{"compound": "monoclinic SbSeCl", "space_group": "P2₁/m", "system": "isolated sheet, 2 layers thick", "method": "rVV10", "cleavage energy [J/m2]": 0.32}
{"compound": "La4N2Se3", "space_group": "C2/c", "system": "Ge substituting for N, 25% Ge", "method": "HSE06 hybrid DFT", "calculated widest gap near the Fermi level [eV]": 0.854, "calculated gap between filled and empty levels [eV]": 0.000}
{"compound": "hexagonal Rh₂Sn₃", "space_group": "P6₃/mmc", "system": "(112̄0) face, 6.3 Å thin film", "method": "r2SCAN meta-GGA", "density of states within about 0.2 eV of the Fermi level [states/eV per atom]": 0.611}
{"compound": "NbPtSi", "space_group": "Pnma", "system": "(010) surface, 5.7 Å film", "method": "HISS", "work function [eV]": 4.63}
{"compound": "tetragonal HfIr₂In", "space_group": "I4/mmm", "system": "(100) face, 4.3 Å thin film", "method": "HSE06 hybrid DFT", "work function [eV]": 4.25}
{"compound": "tetragonal ZrNi₂Al₅", "space_group": "I4/mmm", "system": "point defect Hf_Zr, substituted fraction x = 1/5", "method": "DFT (PBEsol)", "substitution energy [eV]": 0.38}
{"compound": "monoclinic YSeO₃F", "space_group": "P2₁/m", "method": "HSE06 hybrid DFT", "shortest distance between two atoms [Å]": 1.660}
{"compound": "CoCuAl4", "space_group": "P3m1", "system": "Si substituting for Al (next to 9 Al and 3 Cu), 1 in 16", "method": "MACE-MPA-0 (machine-learned potential)", "substitution energy [eV]": 0.37}